Crystal  Symmetry  Case  Method  Valence band maximum below the vacuum level [eV]
CaMgP  I4/mmm  (100) surface, 4.1 Å film  HSE06  3.16